Crystal	Space group	Case	Theory	Remark	Integrated p spin density inside the atomic PAW sphere [electrons]
HfO2	#29	yttrium substitutional on hafnium, charge +1, spin 1, about C1 symmetry, nucleus: O with 2 Hf at 2.02 to 2.12 Å and 1 Y at 2.41 Å, 2.33 Å from the atom with the most spin	DFT-HSE06	a lower, rearranged state exists; the defect's images may have set the spin's place; the electron may be partly the host's own	0.321
alpha-Al2O3	-	interstitial rhodium atom, charge +2, spin 1/2, about Ci symmetry, nucleus: O with 4 Al at 1.90 to 2.10 Å and 1 Rh at 2.01 Å, 2.01 Å from the atom with the most spin, mean of 4 alike	DFT-HSE06	-	0.007
hafnon (HfSiO4)	-	pair made of an interstitial hydrogen atom and antisite silicon on the hafnium sublattice, charge 0, spin 1/2, about C1 symmetry, nucleus: O with 2 Si at 1.66 to 1.68 Å and 1 Hf at 2.31 Å, 1.68 Å from the atom with the most spin	DFT-HSE06	this charge is never the stable one	0.031